Computed values

1. Zr3Al in Pm-3m, (110) surface, ending in ZrAl over 2 Zr: r²SCAN work function 3.6 eV
2. Zr5Te8 in C2/m, (001) surface, ending in 2 Te over Zr: r²SCAN+rVV10 work function 4.3 eV